Simulation summary

Within DFT (r2SCAN), zinc blende Al0.83Sc0.17N with Lu on 12.5% of the cation sites (stress-free, one quasi-random Al34Sc8Lu6N48 cell) (remark: not checked against measurements) is found to have an a-axis lattice constant of 4.546 Å.

A F-for-O substitution in rhombohedral AlLaO3 (R-3c, no. 167) (charge +1, atom: O with 2 Al at 1.82 to 1.89 Å and 4 La at 2.53 to 2.88 Å, 3.8 Å from the defect) was studied in PBEsol ΔSCF on r2SCAN geometries (remark: such values missed their lab check), where its O 1s BE shift vs. pristine crystal equals 0.32 eV.

A Ni interstitial defect in monoclinic HfO2 (P21/c, no. 14) was studied in r2SCAN with HSE06 band edges (remark: a lower state may be missing; such peaks were too low in GaN), where its peak photon energy emitted if electron capture by the +2 charge state is radiative equals 1.82 eV.

Within r2SCAN+rVV10//rev-vdW-DF2, *CH2CCHC → *CHCCHC + *H on theta-CuAl2(001) (Al-terminated) (remark: not checked against measurements; the surface itself rearranges) is found to have an energy change of the surface reaction, each species adsorbed on its own of 1.08 eV.